First-principles data

Task: estimate the DFT-r2SCAN result for HfZr2As3 (space group I4/mmm).
Answer: formation energy -1.2 eV/atom

Task: estimate the r²SCAN+rVV10 result for SrCa2GeI2 (space group F222).
Answer: volume 34 Å³/atom

Q: What does r²SCAN+U give for Ni2TiSi2O8 (space group P21/c) (element: Li)?
A: The mean binding energy of Li in the voids is 2.84 eV, the mean voltage on filling with Li is 2.84 V, the swelling on filling with Li is 1.0 % and the energy above rivals once filled with Li is 94 meV per atom.

Task: estimate the DFT-r2SCAN result for Mo2OsIrN (space group Pmma).
Answer: bulk modulus 359 GPa